Simulation summary

[DFT-r2SCAN] YZr2Rh2Pt (I4/mmm) (remark: doubtful: the cell and its end members may not have kept one structure): ΔE_mix vs. P4/mmm YZr₂Rh₃ and P4/mmm YZr₂Pt₃ = -6.081 meV per atom